{"compound": "[Ge(C6H4O7)(OH)2(H2O)]²⁻ in aqueous solution", "system": "octahedral, singlet, ligand bound by 1 alcohol O and 2 carboxyl O; ligand, in any protonation state: citrate", "method": "ωB97M-V/SMD//B3LYP-D4 with no outer waters", "Wiberg bond order from Ge to the ligand's alcohol O": 0.59, "smallest Wiberg bond index for carboxy O atoms bound to Ge": 0.44, "largest germanium–carboxyl oxygen Wiberg bond order": 0.45, "lowest Ge–OH Wiberg bond index": 0.67, "largest Ge–hydroxide Wiberg bond order": 0.69, "germanium–water Wiberg bond order (WBO)": 0.31}
{"compound": "[Ge(C6H6O7)(OH)2(H2O)] in aqueous solution", "system": "trigonal bipyramidal, singlet, ligand bound by 1 alcohol O and 1 carboxyl O, protonated at carboxyl O ×2; ligand, in any protonation state: citrate", "method": "ωB97M-V/SMD//B3LYP-D4 with no outer waters", "Wiberg bond order from Ge to the ligand's alcohol O": 0.69, "Ge–O(carboxyl) Wiberg bond index": 0.51, "Wiberg index for the germanium–hydroxide bond": 0.78, "germanium–water Wiberg bond order (WBO)": 0.35}